DFT results

crystal & space group & theory & lattice constant a [Å] & lattice constant b [Å] & lattice constant c [Å] & density [g/cm³] & mean distance to the nearest neighbour [Å] & mean distance from Sn to its 6 nearest neighbours [Å] \\
\hline
monoclinic Mg2SnGeO6 & Cm & PBEsol & 12.80 & 3.148 & 5.994 & 4.718 & 1.872 & 2.096 \\